First-principles data

| Formula | Space group | Method | Result |
|---|---|---|---|
| La6RuGa3 | P21/c | r2SCAN | closest La–Ru contact distance 2.78 Å; closest La–Ga contact distance 2.95 Å |
| MgIn2Br3Cl | Immm | r²SCAN+rVV10 | closest Mg–Cl contact distance 2.43 Å; closest Mg–Br contact distance 2.60 Å; closest In–Br contact distance 3.19 Å |
| Zr6RuPd | I4/mmm | r2SCAN | closest Zr–Pd contact distance 2.85 Å; closest Zr–Ru contact distance 2.85 Å; nearest-neighbour Zr–Zr distance 3.13 Å |
| HfSe4Br2Cl4 | P-1 | r²SCAN+rVV10 | nearest-neighbour Se–Se distance 2.30 Å; closest Hf–Cl contact distance 2.41 Å; closest Hf–Br contact distance 2.64 Å |
| LiBiIn2Cl6 | P21/c | r²SCAN+rVV10 | closest Li–Cl contact distance 2.55 Å; closest Bi–Cl contact distance 2.71 Å; closest In–Cl contact distance 3.15 Å |
| Sr2MgAg6 | P-3m1 | r2SCAN | nearest-neighbour Ag–Ag distance 2.82 Å; closest Mg–Ag contact distance 2.83 Å; closest Sr–Ag contact distance 3.31 Å |
| Li2LaAlO4 | I-42m | r2SCAN | closest Al–O contact distance 1.77 Å; closest Li–O contact distance 1.99 Å; closest La–O contact distance 2.43 Å |
| CsRb2KSb2O5 | Cm | r2SCAN | closest Sb–O contact distance 1.91 Å; closest K–O contact distance 2.65 Å; closest Rb–O contact distance 2.89 Å; closest Cs–O contact distance 3.07 Å |
| SrYb4Si5O17 | P21/m | r2SCAN | closest Si–O contact distance 1.61 Å; closest Yb–O contact distance 2.18 Å; closest Sr–O contact distance 2.52 Å |
| In2Ta2NbSe6 | R32 | r2SCAN | closest Ta–Se contact distance 2.59 Å; closest Nb–Se contact distance 2.63 Å; closest In–Se contact distance 2.98 Å |
| PrAuPb | P63/mmc | r2SCAN | closest Au–Pb contact distance 2.78 Å; closest Pr–Au contact distance 3.43 Å |
| C12H16N2O | P-1 | r²SCAN+rVV10 | closest H–N contact distance 1.03 Å; closest C–H contact distance 1.08 Å; closest C–O contact distance 1.25 Å; closest C–N contact distance 1.34 Å; nearest-neighbour N–N distance 1.39 Å |
| Ca4AuBiO | I4mm | r²SCAN+rVV10 | closest Ca–O contact distance 2.33 Å; closest Ca–Au contact distance 2.94 Å; closest Ca–Bi contact distance 3.25 Å |
| Zr3Bi2 | Pnma | r²SCAN+rVV10 | closest Zr–Bi contact distance 2.95 Å |
| Ag6InGa | R-3 | r2SCAN | closest Ag–Ga contact distance 2.74 Å; closest Ag–In contact distance 2.85 Å |
| Sr3AgIn | Cmcm | r2SCAN | closest Sr–In contact distance 3.38 Å; closest Sr–Ag contact distance 3.40 Å |